With rev-vdW-DF2, we obtain for a 4-atom Ta cluster on monolayer WS2 (unreacted with the surface) (remark: the same calculation in r2SCAN+rVV10 missed its lab check; rests on an intact structure that is metastable against reacting with the surface) an energy of the heaped or upright form less the flat-lying form of -1.30 eV. With r2SCAN, we obtain for wz-GaN:Zn,Si with 16.7% Zn and 16.7% Si as percentages of all cation sites (stress-free, Ga32Zn8Si8N48 SQS supercell, one configuration) (remark: not checked against measurements) a lattice constant a of 3.155 Å and a lattice constant c of 5.138 Å. Calculations on B replacing Al at the 180° (21-30) DW in wurtzite-phase AlN (IDB* wall with one kink per 2.5 unit cells, moving by kink propagation, q = 0, wall area per defect 123 Å²) with r²SCAN+rVV10 (remark: not checked against measurements) yield a barrier for the wall to step through the defect (easier direction) of 1.250 eV, a barrier for the wall to step through the defect (harder direction) of 1.250 eV, a highest overall climb for the wall to pass the defect (easier direction) of 1.736 eV, a highest overall climb for the wall to pass the defect (harder direction) of 1.736 eV and a barrier for the same area of wall without the defect of 1.518 eV. With HSE06 on r²SCAN+rVV10 geometries, we obtain for wurtzite Al0.75Sc0.25N with 4.17% Zn on the cation sublattice and 4.17% O on the anion sublattice (stress-free, Al34Sc12Zn2N46O2 SQS supercell, one configuration) (remark: this method missed its lab check) a computed band gap (counting any defect levels) of 4.49 eV. Calculations on an O atom (in Cl3MoO; bonded to Mo) of reacted MoOCl4 (split into Cl3MoO (on O) and Cl (on Si)) on F/a-SiO2 at 4.1 F atoms nm⁻² (surface coverage 0.69 nm⁻²) with r²SCAN on r²SCAN+rVV10 geometries (remark: one small patch, and a learned potential made the glass; the surface is metastable, as it has a lower form; other products may be lower) yield a Bader charge of O (ground state) of -0.65 e, a Bader charge of O (with the core hole, counting its charge) of -0.44 e and an adsorbate's gain of Bader electrons with the core hole (which overstates the charge transfer) of 0.22. With r²SCAN+rVV10//rev-vdW-DF2, we obtain for the reaction SiHCl2* → SiCl2* + H* on Si-terminated MnP-type RhSi(011) (axes b < a < c) (remark: the same calculation in rev-vdW-DF2 missed its lab check) an activation barrier from the adsorbed reactant of 0.39 eV. Calculations on the gas-phase dissociation Co(OAc)2 → Co(OAc) + OAc with r²SCAN-D4//ωB97X-D3(BJ) (remark: not checked against measurements) yield a bond dissociation energy at 0 K of 4.59 eV. With PBE0-D3(BJ)/SMD//B3LYP-D4, we obtain for the aqueous cleavage of the Si-F bond of SiF3-F by NH3 (3 further explicit waters, etchant at 1 mol/L, associative path) (remark: this method missed its lab check; the change with temperature is unreliable) a log10 of the Eyring rate per bond in s⁻¹ (80 °C, 1 mol/L of etchant) of 1.3. With PBEsol, we obtain for perovskite KNbO3 ((001) film at 0% biaxial strain, space group R3m, pseudocubic axes a ≤ b) (remark: not checked against measurements) a mean polar displacement of Nb along a of 0.103 Å, a mean polar displacement of Nb along b of 0.103 Å and a mean polar displacement of Nb along c of 0.103 Å. With B2GP-PLYP-D3(BJ)//ωB97X-D3(BJ), we obtain for the gas-phase ion-pair formation e⁻ + HfI(NMe2)3 → HfI(NMe2)2⁺ + NMe2⁻ + e⁻ (remark: not checked against measurements) a thermochemical threshold energy at 0 K of 9.76 eV. With rev-vdW-DF2, we obtain for the SiHBr3(a) → SiBr3(a) + H(a) step on the C49-TiSi2(021) slab terminated by Si (bulk cell with a < c < b) (remark: not checked against measurements) a reaction energy (each species adsorbed separately) of -0.93 eV. With RPBE, we obtain for the Al self-interstitial atom diffusing along the Σ5 (310) symmetric [001] tilt grain boundary in NiAl with the CsCl structure (remark: not checked against measurements; a path might leave an antisite behind; may depend on the cell's width) a migration barrier (along [1-30]) of 2.32 eV.